According to DFT (PBE), ZrNbN2 [No. 187] (ε = +4.5% along [11-20], all other strain components zero) has a softest optical mode frequency at q = 0 (negative if unstable) of 125.6 cm-1.
According to SevenNet-l3i5 (machine-learned potential), PtPd2TiSi4 [No. 6] (remark: doubtful: it relaxed to a cell whose proportions differ from the given one's by over 8%) has a softest optical mode frequency at q = 0 (negative if unstable) of 74.63 cm-1.
According to PET-MAD-S 1.6 (machine-learned potential), Ba2Sn2N3F3 [Cm] has a softest optical mode frequency at q = 0 (negative if unstable) of 53.81 cm-1.
According to DFT-LDA, NaAlSSe [No. 160] has a softest optical mode frequency at q = 0 (negative if unstable) of 44.82 cm-1.
According to PET-OMat-S (machine-learned potential), ordered FeTe0.5Se0.5 [No. 166] has a softest optical mode frequency at q = 0 (negative if unstable) of 42.43 cm-1.
At the MACE-MPA-0 (machine-learned potential) level, Co4GeTi [No. 187] shows a softest optical mode frequency at q = 0 (negative if unstable) of -129.4 cm-1.
According to PET-MAD-S 1.6+D3(BJ) (machine-learned potential), ZnSiN2 [R3m] (+1.6% biaxial strain in the (0001) plane) has a softest optical mode frequency at q = 0 (negative if unstable) of 184.2 cm-1.
According to GFN1-xTB (tight binding), ordered AlP0.75As0.25 [No. 8] has a softest optical mode frequency at q = 0 (negative if unstable) of 73.18 cm-1.